Calculated properties

compound, system, theory, remark, E_ZPE [eV], lowest harmonic vibrational frequency [1/cm], maximum harmonic vibrational wavenumber [1/cm]
gaseous Zr(SH)2, name: bis(sulfanyl)zirconium, ωB97X-D3(BJ), a ground state's spin is unsure, 0.451, 71, 2643